Calculated properties

According to DFT-PBE, the (100) surface of TiSi [Cmmm] (3.7 Å film) has a work function of 3.72 eV. At the DFT-PBEsol level, alpha-Ta(110) (t_film = 18.8 Å) shows a work function of 4.83 eV. In experiments on it, the work function is 4.8 eV (bcc, single crystal, (110) face, thermionic emission). At the DFT-PBEsol level, LiFeO2(001) [No. 141] (t_film = 8.1 Å) shows a work function of 4.33 eV. According to DFT-r2SCAN, TiTaRu4Al2(11-20) [No. 166] (t_film = 8.6 Å) has a work function of 4.59 eV.